Simulation summary

CaC2N2S2 [C2/c] / PBEsol (remark: doubtful) / effective mass of electrons: 1.39 m0
Zr2SnS6 [P-3m1], (0001) biaxial strain, ε = -3.6% / r2SCAN+D3(BJ) / effective mass of electrons: 0.49 m0